Calculated properties

According to RPBE//rev-vdW-DF2, F adatom on Al/Ru-terminated RuAl(110) (remark: the same calculation in rev-vdW-DF2 missed its lab check) has an adsorption energy (negative values indicate binding) of -4.18 eV and a formation energy ΔE_f with respect to gaseous HF and H₂ of -0.50 eV. According to optB88-vdW//rev-vdW-DF2, SiHBr₃ adsorbed on Si-terminated ZrSi₂(021) (axes c < a < b) (remark: the same calculation in rev-vdW-DF2 missed its lab check) has an adsorption energy (negative values indicate binding) of -0.59 eV and a formation energy E_f with respect to gaseous HBr, SiH₄ and H₂ of -2.95 eV. At the RPBE//rev-vdW-DF2 level, SiH₃N(C(CH₃)(NCH(CH₃)₂))(CH(CH₃)₂) in the adsorbed state on (111)-oriented copper (remark: the same calculation in rev-vdW-DF2 missed its lab check; a lower, chelated state may have been missed) shows an adsorption energy (negative values indicate binding) of 1.30 eV and a formation energy w.r.t. CH₄(g) + NH₃(g) + SiH₄(g) + H₂(g) of 9.61 eV. According to RPA+rSE@PBEsol//r2SCAN+rVV10, MeNH2 adsorbed on bare monoclinic ZrO2(-111) (molecularly adsorbed at 0.75 per nm²) (remark: not checked against measurements) has an E_ads (negative for stable adsorption) of -1.50 eV. At the r2SCAN+rVV10 level, C2H6 adsorbed on bare Al(111) (coverage 0.91 per nm², intact) (remark: this method missed its lab check) shows an E_ads (negative for stable adsorption) of -0.18 eV. According to rev-vdW-DF2, H-precovered (17.6 atoms/nm²), Si-terminated C54-TiSi₂(111) with adsorbed TiCl₄ (slab cell with a surface area of 1.36 nm²) (remark: this method missed its lab check on clean surfaces; the surface itself rearranges; the layer has a lower arrangement that the search missed; the search may have missed a lower arrangement of the layer; may include a further rebuilding of the surface) has an adsorption energy (negative values indicate binding) of -0.42 eV. At the optB88-vdW//rev-vdW-DF2 level, HI adsorbed on Mo(110) precovered with 1.1 PhMe per nm² (slab cell with a surface area of 1.75 nm²) (remark: the same calculation in rev-vdW-DF2 missed its lab check on clean surfaces) shows an adsorption energy (negative values indicate binding) of -0.84 eV. At the optB88-vdW//rev-vdW-DF2 level, Cu(iPr-amd) adsorbed on Al-terminated θ-CuAl2(001) precovered with 1.1 iPr-amd per nm² (1.83 nm² cell, iPr-amd: N,N'-diisopropylacetamidinate) (remark: the same calculation in rev-vdW-DF2 missed its lab check on clean surfaces) shows an adsorption energy (negative values indicate binding) of -4.67 eV and a change in E_ads with respect to the pristine surface (positive = less strongly bound) of -0.24 eV.